Computed values

We ran PBE on the (0001) layered hexagonal AlN surface (6.3 Å film) and found that its ionization energy is 5.4 eV. When AlN (P63mc) is measured, the ionisation energy is 9.5 eV (air-exposed epitaxial film, unchanged after sputter and anneal, synchrotron ARUPS).

When a 2D form of rhombohedral SnBiSbTe4 (R-3m, rhombohedral) (2 layers) is calculated with HSE06, the ionization energy is 5.1 eV.